{"formula": "amorphous In-Ga-O with In:Ga = 1:5", "case": "O atom (bonded to 1 In and 2 Ga; to 2 In and 2 Ga without the defect; 3.89 Å from the defect) at an O vacancy (charge +2; the missing O was bonded to 1 In and 3 Ga; nearest metals In at 2.0 Å, Ga at 2.2 Å, Ga at 2.4 Å, Ga at 2.8 Å and Ga at 3.3 Å)", "xc": "LAK on r²SCAN geometries", "remark": "such values missed their lab check; a learned potential made the glass; includes a lasting rearrangement of the glass", "C_Q(¹⁷O) [MHz]": 4.39}
{"formula": "a-InGaZnO (In:Ga:Zn = 2:3:1)", "case": "O atom (bonded to 2 In, 1 Ga and 1 Zn; 3.24 Å from the defect) at an O vacancy (charge 0; the missing O was bonded to 2 In and 1 Ga; nearest metals In at 2.2 Å, In at 2.3 Å, Ga at 2.9 Å, In at 3.0 Å and Zn at 3.4 Å)", "xc": "LAK on r²SCAN geometries", "remark": "such values missed their lab check; a learned potential made the glass; it may ionize in a larger cell", "C_Q(¹⁷O) [MHz]": -2.86}
{"formula": "amorphous In-Zn-O with In:Zn = 1:1", "case": "O atom (bonded to 1 In and 2 Zn; to 1 In and 3 Zn without the defect; 2.75 Å from the defect) at interstitial H (charge -1; as H on metal; nearest metals Zn at 1.6 Å, In at 1.9 Å, Zn at 2.4 Å, Zn at 2.7 Å and In at 2.8 Å)", "xc": "LAK on r²SCAN geometries", "remark": "such values missed their lab check; a learned potential made the glass; usually not the lowest form at this charge", "C_Q(¹⁷O) [MHz]": -3.64}
{"formula": "a-InGaZnO (In:Ga:Zn = 3:1:1)", "case": "O atom (bonded to 3 In; 3.21 Å from the defect) at interstitial H (charge -1; as H on metal; nearest metals In at 1.7 Å, In at 2.1 Å, In at 3.1 Å, In at 3.5 Å and Ga at 4.0 Å)", "xc": "HSE06 on r²SCAN geometries", "remark": "such values missed their lab check; a learned potential made the glass; usually not the lowest form at this charge; includes a lasting rearrangement of the glass", "C_Q(¹⁷O) [MHz]": 5.38}
{"formula": "InGaZnO₄ quenched into the amorphous state at 3 K ps⁻¹", "case": "O atom (bonded to 1 In and 2 Ga; 2.62 Å from the defect) at an O vacancy holding one H (charge -1; as H on metal; the missing O was bonded to 3 In; nearest metals In at 1.9 Å, In at 1.9 Å, In at 2.0 Å, Zn at 2.9 Å and Ga at 3.5 Å)", "xc": "LAK on r²SCAN geometries", "remark": "such values missed their lab check; a learned potential made the glass; metals trap two of the electrons, and in HSE06 such forms are almost never as stable as charge +1; includes a lasting rearrangement of the glass", "C_Q(¹⁷O) [MHz]": 4.86}
{"formula": "amorphous In-Ga oxide (In:Ga = 3:1)", "case": "O atom (bonded to 2 In and 1 Ga; 2.92 Å from the defect) at an O vacancy holding one H (charge -1; as H on metal; the missing O was bonded to 3 In and 1 Ga; nearest metals Ga at 1.3 Å, In at 1.7 Å, In at 2.6 Å, In at 2.6 Å and In at 3.7 Å)", "xc": "DFT-r2SCAN", "remark": "such values missed their lab check; a learned potential made the glass; metals trap two of the electrons, and in HSE06 such forms are almost never as stable as charge +1", "C_Q(¹⁷O) [MHz]": 4.31, "EFG asymmetry parameter η": 0.69}
{"formula": "amorphous In-Ga-O with In:Ga = 1:2", "case": "O atom (bonded to 1 In and 3 Ga; 3.86 Å from the defect) at an O vacancy holding two H (charge +2; as one H on metal and a hydroxyl; the missing O was bonded to 1 In and 2 Ga; nearest metals Ga at 1.8 Å, In at 2.1 Å, Ga at 2.2 Å, In at 3.3 Å and Ga at 3.6 Å)", "xc": "DFT-r2SCAN", "remark": "such values missed their lab check; a learned potential made the glass; the structure isn't a minimum in HSE06", "C_Q(¹⁷O) [MHz]": 4.41, "EFG asymmetry parameter η": 0.46}
{"formula": "amorphous In-Ga-O with In:Ga = 1:1", "case": "O atom (bonded to 2 In and 1 Ga; 2.37 Å from the defect) at an O vacancy holding one H (charge +1; as H on metal; the missing O was bonded to 4 In; nearest metals In at 2.2 Å, In at 2.3 Å, In at 2.4 Å, In at 2.5 Å and In at 3.7 Å)", "xc": "DFT-r2SCAN", "remark": "such values missed their lab check; a learned potential made the glass", "C_Q(¹⁷O) [MHz]": 4.97, "EFG asymmetry parameter η": 0.24}
{"formula": "a-InGaZnO (In:Ga:Zn = 4:1:1)", "case": "O atom (bonded to 4 In; 3.01 Å from the defect) at interstitial H (charge +1; as a hydroxyl; nearest metals In at 2.7 Å, In at 2.8 Å, In at 2.9 Å, In at 3.0 Å and In at 3.1 Å)", "xc": "LAK on r²SCAN geometries", "remark": "such values missed their lab check; a learned potential made the glass; includes a lasting rearrangement of the glass", "C_Q(¹⁷O) [MHz]": 1.78}
{"formula": "a-InGaZnO (In:Ga:Zn = 1:4:1)", "case": "O atom (bonded to 1 In, 1 Ga and 1 Zn; to 1 In, 1 Ga and 2 Zn without the defect; 3.25 Å from the defect) at interstitial H (charge -1; as a hydroxyl; nearest metals Ga at 2.4 Å, Zn at 2.6 Å, In at 2.8 Å, In at 2.9 Å and Ga at 3.2 Å)", "xc": "DFT-r2SCAN", "remark": "such values missed their lab check; a learned potential made the glass; metals trap two of the electrons, and in HSE06 such forms are almost never as stable as charge +1", "C_Q(¹⁷O) [MHz]": 4.93, "EFG asymmetry parameter η": 0.55}
{"formula": "a-InGaZnO (In:Ga:Zn = 3:1:2)", "case": "O atom (bonded to 2 In and 1 Ga; 2.43 Å from the defect) at an O vacancy holding one H (charge -1; as H on metal; the missing O was bonded to 2 In, 1 Ga and 1 Zn; nearest metals Zn at 1.9 Å, Ga at 2.0 Å, In at 2.1 Å, In at 2.4 Å and Ga at 3.4 Å)", "xc": "DFT-r2SCAN", "remark": "such values missed their lab check; a learned potential made the glass; it may ionize in a larger cell; metals trap two of the electrons, and in HSE06 such forms are almost never as stable as charge +1", "C_Q(¹⁷O) [MHz]": 5.19, "EFG asymmetry parameter η": 0.27}
{"formula": "amorphous In-Ga-Zn oxide (In:Ga:Zn = 5:1:3)", "case": "O atom (bonded to 1 In, 1 Ga and 2 Zn; 3.62 Å from the defect) at an O vacancy holding two H (charge 0; as two H on metals; the missing O was bonded to 3 In and 1 Zn; nearest metals In at 2.0 Å, In at 2.5 Å, Zn at 2.5 Å, In at 2.7 Å and In at 2.8 Å)", "xc": "LAK on r²SCAN geometries", "remark": "such values missed their lab check; a learned potential made the glass; includes a lasting rearrangement of the glass", "C_Q(¹⁷O) [MHz]": 2.22}
{"formula": "a-InGaZnO (In:Ga:Zn = 1:1:2)", "case": "O atom (bonded to 1 In, 1 Ga and 1 Zn at 1.84 to 2.25 Å), defect-free, quenched sample 4", "xc": "LAK on r²SCAN geometries", "remark": "such values missed their lab check; a learned potential made the glass", "C_Q(¹⁷O) [MHz]": 3.38}
{"formula": "amorphous In-Zn-O with In:Zn = 5:1", "case": "O atom (bonded to 3 In and 1 Zn; 2.81 Å from the defect) (the higher in coupling of 2 such) at an O vacancy holding one H (charge +1; as H on metal; the missing O was bonded to 4 In; nearest metals In at 2.2 Å, In at 2.3 Å, In at 2.5 Å, In at 2.7 Å and Zn at 2.9 Å)", "xc": "DFT-r2SCAN", "remark": "such values missed their lab check; a learned potential made the glass; the sign means little, as η is near 1", "C_Q(¹⁷O) [MHz]": -1.43, "EFG asymmetry parameter η": 0.93}
{"formula": "a-InGaZnO (In:Ga:Zn = 1:2:1)", "case": "O atom (bonded to 1 In, 1 Ga and 1 Zn at 1.81 to 2.08 Å), defect-free, quenched sample 1", "xc": "LAK on r²SCAN geometries", "remark": "such values missed their lab check; a learned potential made the glass", "C_Q(¹⁷O) [MHz]": 4.57}
{"formula": "amorphous In-Zn oxide (In:Zn = 1:2)", "case": "O atom (bonded to 1 In and 3 Zn; 3.93 Å from the defect) at an O vacancy (charge +2; the missing O was bonded to 3 In and 2 Zn; nearest metals Zn at 2.2 Å, In at 2.4 Å, In at 2.4 Å, Zn at 2.4 Å and In at 2.6 Å)", "xc": "DFT-r2SCAN", "remark": "such values missed their lab check; a learned potential made the glass", "C_Q(¹⁷O) [MHz]": 2.12, "EFG asymmetry parameter η": 0.86}